{"compound": "YAuOTe", "space_group": "P3m1, #156", "method": "PBE", "V/N [A^3/atom]": 23}
{"compound": "LiBiV₂O₇", "space_group": "C2, #5", "system": "+0.8% uniaxial deformation along [001]", "method": "PBEsol", "harmonic mean of the directional hole effective masses [m_0]": 1.347, "energy difference ΔE with respect to the unstrained lattice [meV/atom]": 0.172, "longitudinal stress in uniaxial tension (+) or compression (−) [GPa]": 0.590}